DFT results

## In$_{2}$VO$_{8}$P (Amm2, no. 38), fluorine substitutional on oxygen
the study of a defect in HSE06 (on r2SCAN's structures) results
HSE06 dopant donor ionization energy E$_{C}$ − E$_{D}$: 1.75 eV
HSE06 acceptor ionisation energy of the defect, measured from the top of the valence band: 4.61 eV
HSE06 trap depth of the deepest defect level, relative to the nearest band edge: 1.75 eV

## Ca3(PO4)2 (R-3m), F on O's site
the study of a defect in HSE06 (on r2SCAN's structures) results
HSE06 dopant donor ionization energy E$_{C}$ − E$_{D}$: 2.42 eV
HSE06 acceptor ionisation energy of the defect, measured from the top of the valence band: 5.07 eV
HSE06 trap depth of the deepest defect level, relative to the nearest band edge: 2.42 eV

## PbB$_{4}$O$_{7}$ (lead tetraborate) (Pmn2$_{1}$, no. 31), fluorine substitutional on oxygen
the study of a defect in HSE06 (on r2SCAN's structures) results
HSE06 dopant donor ionization energy E$_{C}$ − E$_{D}$: 0.69 eV
HSE06 acceptor ionisation energy of the defect, measured from the top of the valence band: 4.93 eV
HSE06 trap depth of the deepest defect level, relative to the nearest band edge: 0.69 eV

## GaAl2N3 (Cmc21), Si on Al's site
a hydrogen-like model (on r2SCAN's band mass) results
remark: a hydrogen-like estimate
HSE06 dopant donor ionization energy E$_{C}$ − E$_{D}$: 0.05 eV
HSE06 trap depth of the deepest defect level, relative to the nearest band edge: 0.05 eV

## Li$_{2}$SnO$_{3}$ (lithium stannate) (C2/c, no. 15), fluorine substitutional on oxygen
the study of a defect in HSE06 (with r2SCAN's lattice and size correction) results
HSE06 dopant donor ionization energy E$_{C}$ − E$_{D}$: 0.17 eV
HSE06 acceptor ionisation energy of the defect, measured from the top of the valence band: 4.43 eV
HSE06 trap depth of the deepest defect level, relative to the nearest band edge: 0.17 eV